First-principles data

When a neutral missing selenium atom in a sheet of HfSe2 (36-atom cell) is calculated with DFT (PBEsol), the work function is 4.78 eV.